- Pr2Pt5Cu5 [Pmmm]: r²SCAN density 13.00 g/cm³, energy above competing phases -16 meV/atom, states at Fermi level 0.41 per eV per atom
- ScNb2B6 [P6/mmm]: r2SCAN+rVV10 density 5.85 g/cm³, energy above competing phases 1 meV/atom, cohesive energy 7.09 eV/atom, states at Fermi level 0.21 per eV per atom